Simulation summary

At the PBEsol (partly with r2SCAN force constants) + T-matrix and Boltzmann transport level, Fe in an interstitial position in 3C-silicon carbide in F-43m, cubic (defect conc. 1E20/cm³, zero charge, 2 unpaired e⁻) (remark: the same calculation in r2SCAN missed its lab check; leaves out scattering by the defect's spin or reorientation; may not be converged in the phonon mesh; from a small supercell, whose images affect the defect strongly; the force constants are rough) shows a κ_lat at 300 K with defect-induced IFC changes alone (defect mass set to zero) of 274 W/m-K.